compound & space group & system & method & remark & result \\
\hline
CdZn7S7Se & Pm & neutral H interstitial defect (H_{i}), supercell size: 32 atoms & hybrid DFT (HSE06) & - & calculated widest gap near the Fermi level 2.032 eV; calculated gap between filled and empty levels 0.000 eV \\
Cu4Pd2AuSn & Amm2 & - & PET-MAD-S 1.6 (machine-learned potential) & - & volume 14.3 Å³ per atom \\
stillwellite-type LaBSiO5 & P31 & - & DD-RSH-CAM & - & calculated widest gap near the Fermi level 9.156 eV; calculated gap between filled and empty levels 9.156 eV \\
HgGa2S2Se2 & C2 & - & DFT (PBEsol) & - & bulk modulus 39 GPa \\
Ru3Co5Si8 & R3 & - & r²SCAN+rVV10 & - & density of states within about 0.4 eV of the Fermi level 0.287 states/eV per atom; spin polarisation near the Fermi level -27.16 %; largest spin moment on one atom 0.934 μB \\
Na2TcI6 & R-3 & substitutional Se on the I site (SeI), 1 in every 24 substituted & optB88-vdW & - & density of states within about 0.4 eV of the Fermi level 0.759 states/eV per atom \\
A15 Nb3Sn & Pm-3n & substitutional Pt on the Nb site (PtNb), 1 in every 24 substituted & DFT (r2SCAN) & - & density of states within about 0.4 eV of the Fermi level 0.904 states/eV per atom \\
Ru8PbB9 & Cc & pair in the middle configuration & DFT (r2SCAN) & - & density of states within about 0.4 eV of the Fermi level 0.259 states/eV per atom \\
BaRh2Si2 & P21/c & - & DFT (r2SCAN) & - & density of states within about 0.4 eV of the Fermi level 0.309 states/eV per atom \\
Cs2CaCd2Te4 & C2/m & neutral antisite Ca on the Cd sublattice (CaCd), 36 atoms per supercell, pure elements as reference & hybrid DFT (HSE06) & - & formation energy -1.83 eV \\
chalcopyrite CuAlTe2 & - & substitutional Ge on the Cu site (GeCu), 1 in every 8 substituted & hybrid DFT (HSE06) & doubtful: it includes the strain energy of another functional's geometry & substitution energy 3.22 eV \\
Ti4NbCN4 & I4/mmm & neutral N vacancy (next to 6 Ti), 50-atom cell, from the pure elements & MACE-MPA-0 (machine-learned potential) & - & formation energy 2.60 eV \\
wadsleyite-type Zn2SiO4 & - & substitutional Se on the O site (SeO) (site 1 of 4), 1 in every 16 substituted & DFT (PBEsol) & - & substitution energy 5.54 eV \\
HfTiAuN & Cmcm & (001) facet, 8.6 Å thin film & DFT (PBEsol) & - & density of states within about 0.2 eV of the Fermi level 0.530 states/eV per atom \\
Rh5Sn3 & Cmmm & substitutional In on the Sn site (InSn) (8-fold site), 1 in every 12 substituted & r²SCAN+SOC & doubtful: it includes the strain energy of another functional's geometry & substitution energy 0.21 eV \\
LuScCF2 & C2/m & - & BLYP & doubtful: it includes the strain energy of another functional's geometry & formation energy -2.63 eV per atom \\
Ca2PtO4 & Pbam & (100) facet, 5.7 Å thin film & r²SCAN+rVV10 & - & surface energy 2.16 J/m² \\
Zr2MnPt9 & P4/mmm & neutral N interstitial, 24-atom cell & DFT (r2SCAN) & - & largest shift of a host atom 0.139 Å \\
CmCl3 & P63/m & - & BEEF-vdW & - & largest spin moment on one atom 6.690 μB \\
MoSi & P4/nmm & - & DFT (r2SCAN) & - & lattice constant a 3.182 Å; lattice constant c 5.499 Å \\
Rh5GaS8 & F222 & - & rev-vdW-DF2 & - & density of states within about 0.4 eV of the Fermi level 0.548 states/eV per atom \\
Ti2VSi3 & Amm2 & (010) facet, 5.6 Å thin film & DFT (r2SCAN) & - & density of states within about 0.2 eV of the Fermi level 0.640 states/eV per atom \\
PbO2 & - & (010) film, about 15 Å thick, with S for the outermost O & DFT (PBEsol) & - & calculated band gap 0.00 eV \\
ZrSbSe & Immm & (100) facet, 3.8 Å thin film & DFT (PBEsol) & doubtful & work function 3.99 eV \\
ordered InAs0.4Sb0.6 & R-3m & - & DFT (PBEsol) & - & lowest optical phonon at the zone centre (negative if imaginary) 39.97 cm⁻¹ \\
Sc2PbZrO6 & R3 & neutral Pb interstitial, 30-atom cell & HSE12s & - & calculated widest gap near the Fermi level 1.069 eV; calculated gap between filled and empty levels 0.711 eV \\
InGaAl3As5 & Cm & - & DFT (PBEsol) & - & hole mass (harmonic mean over directions) 0.175 m_e; shear modulus (Hill average) 37.10 GPa; Young's modulus (Hill average) 94.17 GPa; Poisson's ratio (Hill average) 0.269; Vickers hardness (empirical estimate) 5.603 GPa \\
MgCrF6 & P312 & (11-20) facet, 9.6 Å thin film & DFT (r2SCAN) & - & net magnetic moment 0.25 μB per atom \\
Y3Ag2Ga & C2/m & - & PET-OMAD-S (machine-learned potential) & - & shear modulus (Hill average) 27.85 GPa; Young's modulus (Hill average) 73.60 GPa; Poisson's ratio (Hill average) 0.321; longitudinal speed of sound in a polycrystal 3.964 km/s; transverse speed of sound in a polycrystal 2.034 km/s; elastic Debye temperature 239.6 K \\
Pd2Ni6N & Fm-3m & (111) facet, 8.4 Å thin film & r²SCAN+rVV10 & - & density of states within about 0.2 eV of the Fermi level 1.280 states/eV per atom \\
Cs2HgF4 & I4/mmm & (001) facet, 14.2 Å thin film & N12-SX & - & electron affinity 2.09 eV \\
ZrIn2 & I41/amd & - & MACE-MPA-0 (machine-learned potential) & - & volume 22.5 Å³ per atom \\